DFT results

HF2⁻-mediated Ge–O cleavage of Ge(OH)3-OSiH3, a cluster model of oxidized SiGe, in aqueous solution, microsolvated by 3 extra waters, 1 mol/L etchant, associative route / ωB97M-V/SMD//B3LYP-D4 (remark: this method missed its lab check) / gas-phase electronic energy term in the Gibbs free energy barrier ΔG‡ at 25 °C: -122.5 kJ mol⁻¹ / continuum solvation contribution to the Gibbs energy of activation at 25 °C: 81.8 kJ mol⁻¹ / ΔZPE‡ at 25 °C: 14.7 kJ mol⁻¹ / thermal enthalpy component of the free energy barrier at 25 °C: -2.6 kJ mol⁻¹ / −TΔ‡S (25 °C): 61.7 kJ mol⁻¹
aqueous cleavage of the Si-O bond of Si(CH3)3-OSi(OH)3 (a cluster model of a silylated oxide or low-k film) by OH⁻ with N(CH3)4⁺, associative reaction path, 1 M etchant as a preformed complex, 3 added explicit waters / ωB97M-V/SMD//B3LYP-D4 (remark: this method missed its lab check) / gas-phase electronic energy term in the Gibbs free energy barrier ΔG‡ at 25 °C: 158.5 kJ mol⁻¹ / continuum solvation contribution to the Gibbs energy of activation at 25 °C: -66.1 kJ mol⁻¹ / ΔZPE‡ at 25 °C: -7.8 kJ mol⁻¹ / thermal enthalpy component of the free energy barrier at 25 °C: 0.2 kJ mol⁻¹ / −TΔ‡S (25 °C): -0.7 kJ mol⁻¹
aqueous cleavage of the Si-O bond of Si(OSiH3)2(CH3)-OSiH3 (a cluster model of a low-k organosilicate) by H2O2 (keeping its O-O bond), microsolvated by 3 extra waters, 1 mol/L etchant, associative route / ωB97M-V/SMD//B3LYP-D4 (remark: this method missed its lab check) / gas-phase electronic energy term in the Gibbs free energy barrier ΔG‡ at 25 °C: -16.3 kJ mol⁻¹ / continuum solvation contribution to the Gibbs energy of activation at 25 °C: 48.0 kJ mol⁻¹ / ΔZPE‡ at 25 °C: 13.3 kJ mol⁻¹ / thermal enthalpy component of the free energy barrier at 25 °C: -7.4 kJ mol⁻¹ / −TΔ‡S (25 °C): 73.2 kJ mol⁻¹
wet-etch step in which aqueous OH⁻ breaks the Sn-O bond of the SnO2 cluster model Sn(OH)3-OSn(OH)3, 3 extra explicit H2O, [etchant] = 1 M, hydrolysis pathway / ωB97M-V/SMD//B3LYP-D4 (remark: this method missed its lab check; the metal has fewer neighbors than in many solids, so may react far more easily than its film; the metal may hold too few waters; ωB97M-V's barriers on metals are below measured ones; forms with a further bridge, which can be much lower, were left out) / gas-phase electronic energy term in the Gibbs free energy barrier ΔG‡ at 25 °C: 38.6 kJ mol⁻¹ / continuum solvation contribution to the Gibbs energy of activation at 25 °C: 1.4 kJ mol⁻¹ / ΔZPE‡ at 25 °C: 0.4 kJ mol⁻¹ / thermal enthalpy component of the free energy barrier at 25 °C: -3.4 kJ mol⁻¹ / −TΔ‡S (25 °C): 6.9 kJ mol⁻¹
aqueous ScF2(H2O)-OSc(OH)2(H2O) + F⁻ reaction (Sc–O cleavage, Sc2O3 cluster model), microsolvated by 3 extra waters, 1 mol/L etchant, metal binds the entering ligand first / ωB97M-V/SMD//B3LYP-D4 (remark: this method missed its lab check; the metal has fewer neighbors than in many solids, so may react far more easily than its film; the metal may hold too few waters; ωB97M-V's barriers on metals are below measured ones; forms with a further bridge, which can be much lower, were left out) / gas-phase electronic energy term in the Gibbs free energy barrier ΔG‡ at 25 °C: 53.6 kJ mol⁻¹ / continuum solvation contribution to the Gibbs energy of activation at 25 °C: 2.4 kJ mol⁻¹ / ΔZPE‡ at 25 °C: -2.3 kJ mol⁻¹ / thermal enthalpy component of the free energy barrier at 25 °C: -1.9 kJ mol⁻¹ / −TΔ‡S (25 °C): 3.0 kJ mol⁻¹
the aqueous cleavage of the Ti-O bond of Ti(OH)2F-OTi(OH)3 (a cluster model of TiO2) by HF, 3 further explicit waters, etchant at 1 mol/L, a path on which the metal first binds the new group / ωB97M-V/SMD//B3LYP-D4 (remark: this method missed its lab check; the metal has fewer neighbors than in many solids, so may react far more easily than its film; the metal may hold too few waters; ωB97M-V's barriers on metals are below measured ones; forms with a further bridge, which can be much lower, were left out) / gas-phase electronic energy term in the Gibbs free energy barrier ΔG‡ at 25 °C: 57.0 kJ mol⁻¹ / continuum solvation contribution to the Gibbs energy of activation at 25 °C: 7.6 kJ mol⁻¹ / ΔZPE‡ at 25 °C: -12.6 kJ mol⁻¹ / thermal enthalpy component of the free energy barrier at 25 °C: 1.7 kJ mol⁻¹ / −TΔ‡S (25 °C): -6.2 kJ mol⁻¹
the aqueous cleavage of the Ge-Ge bond of GeH(GeH3)(SiH3)-GeH3 (a cluster model of SiGe) by OH⁻, 3 further explicit waters, etchant at 1 mol/L, direct path with no adduct / ωB97M-V/SMD//B3LYP-D4 (remark: this method missed its lab check; ωB97M-V's barriers for Ge and SiGe are far above those from measured etch rates) / gas-phase electronic energy term in the Gibbs free energy barrier ΔG‡ at 25 °C: -3.4 kJ mol⁻¹ / continuum solvation contribution to the Gibbs energy of activation at 25 °C: 70.8 kJ mol⁻¹ / ΔZPE‡ at 25 °C: -4.1 kJ mol⁻¹ / thermal enthalpy component of the free energy barrier at 25 °C: -0.8 kJ mol⁻¹ / −TΔ‡S (25 °C): 53.1 kJ mol⁻¹
Ti–O bond cleavage in Ti(OH)3-OTi(OH)3 (a cluster model of TiO2) by NH3 in aqueous solution, microsolvated by 3 extra waters, 1 mol/L etchant, metal binds the entering ligand first / ωB97M-V/SMD//B3LYP-D4 (remark: this method missed its lab check; the metal has fewer neighbors than in many solids, so may react far more easily than its film; the metal may hold too few waters; ωB97M-V's barriers on metals are below measured ones; forms with a further bridge, which can be much lower, were left out) / gas-phase electronic energy term in the Gibbs free energy barrier ΔG‡ at 25 °C: 61.1 kJ mol⁻¹ / continuum solvation contribution to the Gibbs energy of activation at 25 °C: -4.7 kJ mol⁻¹ / ΔZPE‡ at 25 °C: -7.3 kJ mol⁻¹ / thermal enthalpy component of the free energy barrier at 25 °C: -2.2 kJ mol⁻¹ / −TΔ‡S (25 °C): 6.8 kJ mol⁻¹
oxidative attack of aqueous HO2⁻ on the Ge–H bond of GeF3-H, explicit solvation by 3 extra waters, 1 molar etchant, oxidation in more than one elementary step / ωB97M-V/SMD//B3LYP-D4 (remark: this method missed its lab check; probably too high, as this functional overestimates saddles with a long O-O bond; ωB97M-V's barriers for Ge and SiGe are far above those from measured etch rates) / gas-phase electronic energy term in the Gibbs free energy barrier ΔG‡ at 25 °C: 157.4 kJ mol⁻¹ / continuum solvation contribution to the Gibbs energy of activation at 25 °C: -46.0 kJ mol⁻¹ / ΔZPE‡ at 25 °C: -5.2 kJ mol⁻¹ / thermal enthalpy component of the free energy barrier at 25 °C: -4.0 kJ mol⁻¹ / −TΔ‡S (25 °C): 10.6 kJ mol⁻¹
the aqueous cleavage of the As-O bond of As(OH)2-OAs(OH)2 (a cluster model of the native oxide of a III-V compound of As) by HCl, 3 further explicit waters, etchant at 1 mol/L, its parts already together, direct path with no adduct / ωB97M-V/SMD//B3LYP-D4 (remark: this method missed its lab check) / gas-phase electronic energy term in the Gibbs free energy barrier ΔG‡ at 25 °C: -32.3 kJ mol⁻¹ / continuum solvation contribution to the Gibbs energy of activation at 25 °C: 42.3 kJ mol⁻¹ / ΔZPE‡ at 25 °C: -5.0 kJ mol⁻¹ / thermal enthalpy component of the free energy barrier at 25 °C: 5.5 kJ mol⁻¹ / −TΔ‡S (25 °C): 41.7 kJ mol⁻¹
aqueous-phase reaction of H3PO4 with Si(OH)3-SiH3 (Si cluster model) that breaks the Si-Si bond, microsolvated by 3 extra waters, 1 mol/L etchant, associative route / ωB97M-V/SMD//B3LYP-D4 (remark: this method missed its lab check) / gas-phase electronic energy term in the Gibbs free energy barrier ΔG‡ at 25 °C: -26.8 kJ mol⁻¹ / continuum solvation contribution to the Gibbs energy of activation at 25 °C: 62.5 kJ mol⁻¹ / ΔZPE‡ at 25 °C: 4.7 kJ mol⁻¹ / thermal enthalpy component of the free energy barrier at 25 °C: -3.8 kJ mol⁻¹ / −TΔ‡S (25 °C): 61.4 kJ mol⁻¹
aqueous cleavage of the Si-O bond of SiF3-OSO2OH (a cluster model of SiO2 in sulfuric acid) by acid hydrolysis with H3O⁺, microsolvated by 3 extra waters, 1 mol/L etchant, associative route / ωB97M-V/SMD//B3LYP-D4 (remark: this method missed its lab check; a lower path may exist; probably too high, as the hydronium must stay beside the bond) / gas-phase electronic energy term in the Gibbs free energy barrier ΔG‡ at 25 °C: 84.1 kJ mol⁻¹ / continuum solvation contribution to the Gibbs energy of activation at 25 °C: -36.8 kJ mol⁻¹ / ΔZPE‡ at 25 °C: -17.1 kJ mol⁻¹ / thermal enthalpy component of the free energy barrier at 25 °C: 2.5 kJ mol⁻¹ / −TΔ‡S (25 °C): -7.9 kJ mol⁻¹
Si-Si bond-breaking attack of OH⁻(aq) on the Si(OH)3-SiH3 cluster model of silicon, microsolvated by 4 extra waters, 1 mol/L etchant, associative route / ωB97M-V/SMD//B3LYP-D4 (remark: this method missed its lab check) / gas-phase electronic energy term in the Gibbs free energy barrier ΔG‡ at 25 °C: 23.6 kJ mol⁻¹ / continuum solvation contribution to the Gibbs energy of activation at 25 °C: 21.0 kJ mol⁻¹ / ΔZPE‡ at 25 °C: -0.5 kJ mol⁻¹ / thermal enthalpy component of the free energy barrier at 25 °C: -5.5 kJ mol⁻¹ / −TΔ‡S (25 °C): 13.7 kJ mol⁻¹
the aqueous cleavage of the Si-N bond of Si(NHSiH3)2(OH)-NHSiH3 (a cluster model of silicon nitride) by water (helped by H3PO4), 3 further explicit waters, etchant at 1 mol/L, associative path / ωB97M-V/SMD//B3LYP-D4 (remark: this method missed its lab check; ωB97M-V's Si-N barriers are far below those from measured etch rates) / gas-phase electronic energy term in the Gibbs free energy barrier ΔG‡ at 25 °C: 5.3 kJ mol⁻¹ / continuum solvation contribution to the Gibbs energy of activation at 25 °C: -42.2 kJ mol⁻¹ / ΔZPE‡ at 25 °C: 25.9 kJ mol⁻¹ / thermal enthalpy component of the free energy barrier at 25 °C: -5.2 kJ mol⁻¹ / −TΔ‡S (25 °C): 70.3 kJ mol⁻¹
the aqueous oxidation of the In-P bond of In(OH)2(H2O)-PH2 (a cluster model of InP) by Cl2, 3 further explicit waters, etchant at 1 mol/L, multistep oxidation / ωB97M-V/SMD//B3LYP-D4 (remark: this method missed its lab check; rough, as its top isn't a saddle; the metal has fewer neighbors than in many solids, so may react far more easily than its film; the metal may hold too few waters; ωB97M-V's barriers on metals are below measured ones) / gas-phase electronic energy term in the Gibbs free energy barrier ΔG‡ at 25 °C: -142.5 kJ mol⁻¹ / continuum solvation contribution to the Gibbs energy of activation at 25 °C: 78.5 kJ mol⁻¹ / ΔZPE‡ at 25 °C: 11.9 kJ mol⁻¹ / thermal enthalpy component of the free energy barrier at 25 °C: -4.9 kJ mol⁻¹ / −TΔ‡S (25 °C): 64.8 kJ mol⁻¹
hydrolysis of the Si–O bond in the SiO2 cluster model Si(OH)2F-OSiH3 by H2O in aqueous solution, extra explicit H2O: 3, medium: pure water, mechanism: associative / ωB97M-V/SMD//B3LYP-D4 (remark: this method missed its lab check) / gas-phase electronic energy term in the Gibbs free energy barrier ΔG‡ at 25 °C: -8.1 kJ mol⁻¹ / continuum solvation contribution to the Gibbs energy of activation at 25 °C: 1.2 kJ mol⁻¹ / ΔZPE‡ at 25 °C: 10.5 kJ mol⁻¹ / thermal enthalpy component of the free energy barrier at 25 °C: -3.3 kJ mol⁻¹ / −TΔ‡S (25 °C): 51.5 kJ mol⁻¹
the aqueous cleavage of the Al-O bond of [Al(OH)3-OSi(OH)3]⁻ (a cluster model of a silicate of Al) by HF with H3O⁺, 3 further explicit waters, etchant at 1 mol/L, its parts already together, a path on which the metal first binds the new group / ωB97M-V/SMD//B3LYP-D4 (remark: this method missed its lab check; the metal has fewer neighbors than in many solids, so may react far more easily than its film; the metal may hold too few waters; ωB97M-V's barriers on metals are below measured ones; forms with a further bridge, which can be much lower, were left out) / gas-phase electronic energy term in the Gibbs free energy barrier ΔG‡ at 25 °C: 26.7 kJ mol⁻¹ / continuum solvation contribution to the Gibbs energy of activation at 25 °C: 2.8 kJ mol⁻¹ / ΔZPE‡ at 25 °C: 3.7 kJ mol⁻¹ / thermal enthalpy component of the free energy barrier at 25 °C: -5.5 kJ mol⁻¹ / −TΔ‡S (25 °C): 12.8 kJ mol⁻¹
Si–C scission (cluster: Si(CH3)3-CH3, model for: low-k OSG, etchant: aq. OH⁻), explicit solvation by 3 extra waters, 1 molar etchant, direct channel, not via an adduct / ωB97M-V/SMD//B3LYP-D4 (remark: this method missed its lab check; B3LYP-D4 and ωB97M-V disagree, so the saddle may be misplaced) / gas-phase electronic energy term in the Gibbs free energy barrier ΔG‡ at 25 °C: 61.7 kJ mol⁻¹ / continuum solvation contribution to the Gibbs energy of activation at 25 °C: 43.4 kJ mol⁻¹ / ΔZPE‡ at 25 °C: 9.9 kJ mol⁻¹ / thermal enthalpy component of the free energy barrier at 25 °C: -2.6 kJ mol⁻¹ / −TΔ‡S (25 °C): 58.7 kJ mol⁻¹
HBr-induced rupture of the Zn–O bond of Zn(OH)(H2O)2–OZn(OH)(H2O)2 in aqueous medium (cluster representing an oxide of In, Ga, Zn or Sn, like IGZO or ITO), extra explicit H2O: 3, etchant: 1 mol/L, preassociated, pathway: metal binds incoming ligand first / ωB97M-V/SMD//B3LYP-D4 (remark: this method missed its lab check; the metal has fewer neighbors than in many solids, so may react far more easily than its film; the metal may hold too few waters; ωB97M-V's barriers on metals are below measured ones; forms with a further bridge, which can be much lower, were left out) / gas-phase electronic energy term in the Gibbs free energy barrier ΔG‡ at 25 °C: 30.7 kJ mol⁻¹ / continuum solvation contribution to the Gibbs energy of activation at 25 °C: 11.5 kJ mol⁻¹ / ΔZPE‡ at 25 °C: -5.1 kJ mol⁻¹ / thermal enthalpy component of the free energy barrier at 25 °C: -0.7 kJ mol⁻¹ / −TΔ‡S (25 °C): 0.6 kJ mol⁻¹
Si–O bond cleavage in SiF3-OSiH3 (SiO2 cluster model) by HF with H3PO4 in aqueous solution, associative reaction path, 1 M etchant as a preformed complex, 3 added explicit waters / ωB97M-V/SMD//B3LYP-D4 (remark: this method missed its lab check) / gas-phase electronic energy term in the Gibbs free energy barrier ΔG‡ at 25 °C: -33.5 kJ mol⁻¹ / continuum solvation contribution to the Gibbs energy of activation at 25 °C: 22.3 kJ mol⁻¹ / ΔZPE‡ at 25 °C: -4.2 kJ mol⁻¹ / thermal enthalpy component of the free energy barrier at 25 °C: 1.4 kJ mol⁻¹ / −TΔ‡S (25 °C): 51.3 kJ mol⁻¹
the aqueous cleavage of the Si-O bond of Si(OSiH3)(OH)2-OSiH3 (a cluster model of SiO2) by water (helped by ethylenediamine), 3 further explicit waters, etchant at 1 mol/L, associative path / ωB97M-V/SMD//B3LYP-D4 (remark: this method missed its lab check) / gas-phase electronic energy term in the Gibbs free energy barrier ΔG‡ at 25 °C: 45.5 kJ mol⁻¹ / continuum solvation contribution to the Gibbs energy of activation at 25 °C: -7.0 kJ mol⁻¹ / ΔZPE‡ at 25 °C: 4.4 kJ mol⁻¹ / thermal enthalpy component of the free energy barrier at 25 °C: -5.9 kJ mol⁻¹ / −TΔ‡S (25 °C): 16.0 kJ mol⁻¹
aqueous oxidation of the Si-H bond of Si(OSiH3)3-H (a cluster model of silicon's native oxide) by H2O2, explicit solvation by 3 extra waters, 1 molar etchant, oxidation in more than one elementary step / ωB97M-V/SMD//B3LYP-D4 (remark: this method missed its lab check) / gas-phase electronic energy term in the Gibbs free energy barrier ΔG‡ at 25 °C: 48.1 kJ mol⁻¹ / continuum solvation contribution to the Gibbs energy of activation at 25 °C: 24.0 kJ mol⁻¹ / ΔZPE‡ at 25 °C: -2.2 kJ mol⁻¹ / thermal enthalpy component of the free energy barrier at 25 °C: -3.2 kJ mol⁻¹ / −TΔ‡S (25 °C): 62.1 kJ mol⁻¹
the aqueous cleavage of the Ti-N bond of Ti(OOH)(OH)2-NHTi(OH)3 (a cluster model of titanium nitride in peroxide) by HO2⁻ (keeping its O-O bond), 3 further explicit waters, etchant at 1 mol/L, a path on which the metal first binds the new group / ωB97M-V/SMD//B3LYP-D4 (remark: this method missed its lab check; the metal has fewer neighbors than in many solids, so may react far more easily than its film; the metal may hold too few waters; ωB97M-V's barriers on metals are below measured ones; forms with a further bridge, which can be much lower, were left out) / gas-phase electronic energy term in the Gibbs free energy barrier ΔG‡ at 25 °C: 58.4 kJ mol⁻¹ / continuum solvation contribution to the Gibbs energy of activation at 25 °C: -39.3 kJ mol⁻¹ / ΔZPE‡ at 25 °C: -1.5 kJ mol⁻¹ / thermal enthalpy component of the free energy barrier at 25 °C: -7.7 kJ mol⁻¹ / −TΔ‡S (25 °C): 19.0 kJ mol⁻¹
the aqueous cleavage of the Si-Si bond of SiH2(SiH3)-SiH3 (a cluster model of silicon) by NH2O⁻, 3 further explicit waters, etchant at 1 mol/L, associative path / ωB97M-V/SMD//B3LYP-D4 (remark: this method missed its lab check) / gas-phase electronic energy term in the Gibbs free energy barrier ΔG‡ at 25 °C: -33.9 kJ mol⁻¹ / continuum solvation contribution to the Gibbs energy of activation at 25 °C: 55.4 kJ mol⁻¹ / ΔZPE‡ at 25 °C: -8.2 kJ mol⁻¹ / thermal enthalpy component of the free energy barrier at 25 °C: 2.0 kJ mol⁻¹ / −TΔ‡S (25 °C): 47.3 kJ mol⁻¹